1. non-crystalline In-Zn oxide of metal composition In:Zn = 1:3, Zn atom (bonded to 4 O at 1.97 to 2.00 Å) (the higher in coupling of 2 such), defect-free quenched configuration #1: HSE06 on r2SCAN geometries (remark: such values missed their lab check; a learned potential made the glass) electric quadrupole interaction constant C_Q(⁶⁷Zn) 13.2 MHz
2. an isolated pair of neutral Y and Ir atoms, lowest electronic state found, spin-unrestricted: scalar-relativistic r2SCAN Nα − Nβ at R = 1.6 Å 0.00, Nα − Nβ at R = 1.8 Å 0.00, Nα − Nβ at R = 2 Å 0.00
3. gas-phase dissociation GeMe3(acac)⁺ (in loosely held pieces) → GeMe3 + acac⁺ (rearranged), acac: acetylacetonato: ωB97M-V//ωB97X-D3(BJ) (remark: not checked against measurements) 0 K dissociation energy 4.15 eV
4. ZrO2 (Pca2₁) doped with Ti at 25% of the cation sublattice, unstressed, one Zr24Ti8O64 SQS, uniform polarization inversion, SA-type oxygen displacement across the cation planes, Pbcm structure on the path: GGA-PBEsol (remark: not checked against measurements) energy barrier for polarization reversal 91.7 meV per formula unit, ΔE between final and initial polarization states, E_final − E_initial, with dopants kept on their original sites -2.2 meV per formula unit, ferroelectric polarization Ps along c, half of the total reversal 2P_s 71.4 μC cm⁻²